Fe4As4Sb3P [Cm] / HSE06 hybrid DFT (remark: doubtful: it includes the strain energy of another functional's geometry) / formation energy referenced to the P2/m phases of FeAsP and FeAsSb -1.980 meV/atom